First-principles data

We ran DFT-r2SCAN on the (112) surface plane of Sr<sub>4</sub>ThO<sub>2</sub>(O<sub>2</sub>)<sub>4</sub> (space group I4/m, tetragonal) (remark: perhaps lowered by a distortion) and found that its surface energy is 0.57 J/m². We ran DFT-r2SCAN on the (10-12) surface plane of NbPtAl (space group P6<sub>3</sub>/mmc, hexagonal) and found that its surface energy is 1.81 J/m². When the (331) surface plane of Co<sub>2</sub>MnGe (space group Fm-3m, cubic) is calculated with DFT-r2SCAN, the surface energy is 2.27 J/m². We ran DFT-r2SCAN on the (111) surface plane of CoNi<sub>12</sub>Ga<sub>2</sub>Sb (space group I4/mmm, tetragonal) and found that its surface energy is 1.72 J/m². We ran r2SCAN+rVV10 on the (13-1) surface plane of Pt<sub>2</sub>Cu (space group C2/m, monoclinic) and found that its surface energy is 2.07 J/m². When the (110) surface plane of Rb<sub>2</sub>Cu<sub>2</sub>ZrTe<sub>4</sub> (space group C222, orthorhombic) is calculated with r2SCAN+rVV10, the surface energy is 0.46 J/m². We ran DFT-r2SCAN on the (118) surface plane of ordered Ta<sub>0.8</sub>Nb<sub>0.2</sub>Re (space group I4/mmm, tetragonal) and found that its surface energy is 3.56 J/m². We ran DFT-r2SCAN on the (01-12) surface plane of β-LuBO<sub>3</sub> and found that its surface energy is 1.15 J/m². We ran DFT-r2SCAN on the (010) surface of SrMg2AlN3 (space group Pnnm) and found that its surface energy is 1.30 J/m². When the (0001) surface plane of Y<sub>2</sub>Hf<sub>2</sub>N<sub>3</sub>F<sub>2</sub> (space group R-3m, rhombohedral) is calculated with DFT-r2SCAN, the surface energy is 0.08 J/m². When the (11-20) surface plane of HfTi<sub>2</sub>Mo<sub>3</sub>C<sub>6</sub> (space group P6<sub>3</sub>/mcm, hexagonal) is calculated with DFT-r2SCAN, the surface energy is 2.87 J/m². When the (010) surface plane of AgZn<sub>7</sub>Ta<sub>16</sub>O<sub>48</sub> (space group C2/m, monoclinic) is calculated with DFT-r2SCAN, the surface energy is 1.10 J/m². When the (0001) surface plane of MgNb<sub>3</sub>S<sub>6</sub> (space group P6<sub>3</sub>/mcm, hexagonal) is calculated with r2SCAN+rVV10, the surface energy is 0.83 J/m². When the (001) surface plane of perovskite LaRhO<sub>3</sub> is calculated with DFT-r2SCAN, the surface energy is 1.54 J/m². When the (301) surface plane of AlSb (space group P4<sub>2</sub>/mnm, tetragonal) is calculated with DFT-r2SCAN, the surface energy is 0.52 J/m². We ran DFT-r2SCAN on the (001) surface of ScTiCo2Si2 (space group P21/m) and found that its surface energy is 1.58 J/m². When the (230) surface plane of Li<sub>4</sub>Sr<sub>4</sub>Sb<sub>3</sub>As (space group Pmn2<sub>1</sub>, orthorhombic) is calculated with r2SCAN+rVV10, the surface energy is 0.79 J/m². When the (110) surface plane of BiNiSe (space group Pmn2<sub>1</sub>, orthorhombic) is calculated with r2SCAN+rVV10, the surface energy is 0.65 J/m². We ran DFT-r2SCAN on the (001) surface of AgCd2InSe4 (space group I-42m) and found that its surface energy is 0.43 J/m². When the (100) surface plane of TlAgCdTe<sub>2</sub> (space group Pnma, orthorhombic) is calculated with r2SCAN+rVV10, the surface energy is 0.35 J/m². We ran DFT-r2SCAN on the (1-12) surface of LiSrLa3ZnSb2O12 (space group P1) and found that its surface energy is 1.14 J/m². When the (101) surface of Bi8In3IrTa3SbO28 (space group P1) is calculated with DFT-r2SCAN (remark: may be polar), the surface energy is 0.91 J/m². When the (103) surface plane of chalcopyrite ZnSnP<sub>2</sub> is calculated with r2SCAN+rVV10, the surface energy is 1.05 J/m². We ran DFT-r2SCAN on the (103) surface plane of Ba<sub>2</sub>CuInO<sub>3</sub>Te (space group P4/nmm, tetragonal) and found that its surface energy is 0.67 J/m².